Calculated properties

r2SCAN+rVV10 gives a C atom (bonded to 3 H and C; one of 4 alike) of intact adsorbed SiH3(NiPr2) on amorphous HfO₂ with a surface OH density of 6.7 nm⁻² (adsorbed at an areal density of 0.84/nm²) (remark: one small patch, and a learned potential made the glass) a C–H bond length of 1.09 Å, an internuclear distance of the carbon-carbon bond of 1.53 Å and a Δz above the uppermost heavy atom of the adsorbate-free surface of 2.6 Å.